First-principles data

VFeI6, sheet | PBEsol (remark: doubtful) | electron affinity: 5.03 eV
BiSBr, 2D sheet, -0.75% in-plane biaxial strain | PBE | electron affinity: 4.86 eV
CrBr3, 2D sheet, +1% in-plane biaxial strain | r2SCAN+rVV10 (remark: doubtful) | electron affinity: 4.96 eV
HgBr2, 2D sheet | HSE06@PBE | electron affinity: 4.53 eV